Task: estimate the optB88-vdW//rev-vdW-DF2 result for NH2NH adsorbed on Ru(0001) precovered with 1.3 (Cp) per nm² (1.59 nm² cell) (remark: the same calculation in rev-vdW-DF2 missed its lab check on clean surfaces).
Answer: ΔEf [NH₃(g)/H₂(g) reference] 0.30 eV